compound	symmetry	case	method	remark	result
BaCo2F6	P-31m, #162	Mn_Co, substitution level 1/6	PBEsol+SOC	-	total magnetic moment per cell 19.98 Bohr magnetons; maximum local spin moment 4.546 Bohr magnetons; largest magnitude of the atomic orbital moment μL 0.158 Bohr magnetons
W3CoNiAl3	P-62c	-	SevenNet-0 (machine-learned potential)	-	cell volume per atom 14.5 A^3/atom
Co2Al2Ge	P-3m1, #164	neutral V_Ge, 30-atom supercell, elemental reference states	PET-OMat-S (machine-learned potential)	-	formation energy 3.12 eV
chalcopyrite CdGeAs2	-	Sb_As, substitution level 1/16	r²SCAN	-	energy of substitution 0.44 eV
Zr6AuAg(100) slab	I4/mmm, #139	d_slab = 9.0 Å	r²SCAN	-	WF 3.85 eV
NiAu2	-	(001) film, about 13 Å thick	BEEF-vdW	-	average DOS within approximately ±0.2 eV of the Fermi level 0.816 states/eV per atom; spin polarization ratio near the Fermi energy -41.12 %; maximum local spin moment 0.326 Bohr magnetons
TaNbCrFe(110) slab	P4mm, #99	d_slab = 6.5 Å	r²SCAN	-	average DOS within approximately ±0.2 eV of the Fermi level 0.840 states/eV per atom; spin polarization ratio near the Fermi energy -6.54 %; maximum local spin moment 2.601 Bohr magnetons
TaSn3S2Se6	P3m1, #156	neutral Se_Sn (site 3 of 3), 48-atom supercell, elemental reference states	PET-MAD-S 1.6 (machine-learned potential)	doubtful: it includes the strain energy of another functional's geometry	formation energy 2.11 eV
MgV2HfO6	R3, #146	Ta_Hf, substitution level 1/4	r²SCAN+D3(BJ)	doubtful: it includes the strain energy of another functional's geometry	energy of substitution 1.96 eV
Rb2PbTe2	Ibam, #72	Sn_Pb, substitution level 1/6	HSE	-	lattice parameter a 8.434 Å; lattice parameter b 14.72 Å; c 7.676 Å; average nearest-neighbor distance at the 4-coordinate dopant site 3.104 Å; change in average atomic volume -0.267 %
MgCrO4	C2/m, #12	P_O (site 3 of 5), substitution level 1/32	GGA-PBEsol	-	energy of substitution 4.61 eV
CdZn2HgTe4	I-4, #82	-	HSEsol	-	cell volume per atom 30.8 A^3/atom
FePd4Co2Pt2	C2/m	-	HSE	-	average DOS within approximately ±0.4 eV of the Fermi level 0.367 states/eV per atom; spin polarization ratio near the Fermi energy -42.25 %; maximum local spin moment 3.659 Bohr magnetons
InGa3N2Sb2	C2, #5	-	r²SCAN	-	lattice parameter a 11.63 Å; lattice parameter b 5.392 Å; c 5.538 Å; lattice angle β of the conventional cell 116.3 degrees
MgGa2	I4/mmm	(110) surface, 6.4 Å film	GAM	-	WF 3.77 eV
MgCo4Ge6(001) slab	I-42m, #121	d_slab = 4.3 Å	vdW-DF3-opt2	-	WF 5.09 eV